According to r2SCAN, a substitutional silicon impurity at the gallium site in ruthenium cobalt gallium germanide (RuCoGaGe) (F-43m) (on 1 of 8 sublattice sites) has a mean density of states in a window of roughly ±0.4 eV centred on EF of 0.528 states/eV per atom.

According to r2SCAN, a neutral antimony vacancy defect (site 2 of 2) in Sc4AsSb2Bi (P2/m) (32-atom simulation cell) has a mean density of states in a window of roughly ±0.4 eV centred on EF of 0.240 states/eV per atom.

At the mBEEF level, a substitutional manganese impurity at the magnesium site (next to 4 Ir, 4 Mg and 3 Si) in magnesium iridium zinc silicide (Mg3Ir2ZnSi2) (P3m1) (on 1 of 12 sublattice sites) shows a mean density of states in a window of roughly ±0.4 eV centred on EF of 0.263 states/eV per atom, a spin polarization ratio near the Fermi energy of 6.72 %, a net μ_spin per cell of 4.396 Bohr magnetons and a largest single-site spin moment (m_max) of 4.135 Bohr magnetons.

At the r2SCAN+D3(BJ)-ATM level, yttrium zirconium nitride (Y2ZrN3) (I4/mmm) shows a mean density of states in a window of roughly ±0.4 eV centred on EF of 0.183 states/eV per atom.

According to r2SCAN, Ca2Pd4Ge3Si (P-4m2) has a mean density of states in a window of roughly ±0.4 eV centred on EF of 0.430 states/eV per atom.

At the rev-vdW-DF2 level, Ta4Nb3V intermetallic (P4/mmm) shows a mean density of states in a window of roughly ±0.4 eV centred on EF of 1.429 states/eV per atom.

According to SOGGA11, a substitutional ruthenium impurity at the cobalt site (site 1 of 3) in Co3NiAl3 intermetallic (R3m) (x_Ru = 16.7%) has a mean density of states in a window of roughly ±0.4 eV centred on EF of 1.089 states/eV per atom, a spin polarization ratio near the Fermi energy of -35.83 % and a largest single-site spin moment (m_max) of 1.169 Bohr magnetons.

At the PBEsol+SOC level, a substitutional tantalum impurity at the aluminum site in NiAl2O4 (nickel aluminum oxide) (I41/amd) (on 1 of 8 sublattice sites) shows a mean density of states in a window of roughly ±0.4 eV centred on EF of 0.396 states/eV per atom, a net μ_spin per cell of 5.987 Bohr magnetons, a largest single-site spin moment (m_max) of 1.405 Bohr magnetons and a largest magnitude of the atomic orbital moment μL of 0.236 Bohr magnetons.

At the LAK level, CaIrAl3Ga3 intermetallic (P4mm) shows a mean density of states in a window of roughly ±0.4 eV centred on EF of 0.316 states/eV per atom.

At the mTASK level, Pt2Se3Te (C2/m) shows a mean density of states in a window of roughly ±0.4 eV centred on EF of 0.235 states/eV per atom.

According to r2SCAN, ZrMoCN (P3) has a mean density of states in a window of roughly ±0.4 eV centred on EF of 0.442 states/eV per atom.

According to WC, SrMgNiGa intermetallic (R3m) has a mean density of states in a window of roughly ±0.4 eV centred on EF of 0.638 states/eV per atom.

At the r2SCAN level, a substitutional indium impurity at the zinc site (next to 6 Pd and 8 Zn) in Pd2Zn3 intermetallic (R-3m) (on 1 of 21 sublattice sites) shows a mean density of states in a window of roughly ±0.4 eV centred on EF of 0.218 states/eV per atom.

At the PBEsol level, a neutral titanium vacancy defect (14-fold site) in Ti3Fe4Ga intermetallic (P4/mmm) (32-atom simulation cell) (remark: doubtful) shows a mean density of states in a window of roughly ±0.4 eV centred on EF of 0.829 states/eV per atom.

According to PBEsol, neutral interstitial hafnium in hafnium titanium molybdenum nitride (HfTiMo2N2) (Pm) (24-atom simulation cell) (remark: doubtful: the average over energy may be far from the value at the Fermi level itself, and can even change the other way) has a mean density of states in a window of roughly ±0.4 eV centred on EF of 0.504 states/eV per atom.

According to PBEsol, a substitutional hafnium impurity at the zirconium site in calcium zirconium tantalum nitride (Ca4Zr3TaN8) (R-3m) (on 1 of 6 sublattice sites) has a mean density of states in a window of roughly ±0.4 eV centred on EF of 0.126 states/eV per atom.

According to r2SCAN, silver nickel telluride (AgNiTe2) (R-3m) has a mean density of states in a window of roughly ±0.4 eV centred on EF of 0.535 states/eV per atom.

At the PBEsol level, a neutral palladium-on-aluminum antisite in Mg5PdAl intermetallic (P4/mmm) (56-atom simulation cell) shows a mean density of states in a window of roughly ±0.4 eV centred on EF of 0.369 states/eV per atom.

According to r2SCAN+SOC, V substituting for Nb in NbMo2CrN4 (P3m1) (1 in 4) has a mean density of states in a window of roughly ±0.4 eV centred on EF of 0.508 states/eV per atom.

According to HSE06, YScPd2 intermetallic (Immm) has a mean density of states in a window of roughly ±0.4 eV centred on EF of 0.516 states/eV per atom.

According to HSE06, In2CuGa intermetallic (P4/mmm) has a mean density of states in a window of roughly ±0.4 eV centred on EF of 0.372 states/eV per atom.

At the r2SCAN+SOC level, a substitutional tantalum impurity at the hafnium site in HfPtGa6 intermetallic (R-3m) (x_Ta = 25%) shows a mean density of states in a window of roughly ±0.4 eV centred on EF of 0.291 states/eV per atom.

At the HISS level, a substitutional tantalum impurity at the zirconium site in Zr4NbGa3 intermetallic (I4/mcm) (x_Ta = 4.17%) shows a mean density of states in a window of roughly ±0.4 eV centred on EF of 0.722 states/eV per atom.

According to PBEsol, a neutral Pd interstitial in LuPd2Si2 (I4/mmm) (25-atom cell) has a mean density of states in a window of roughly ±0.4 eV centred on EF of 0.447 states/eV per atom.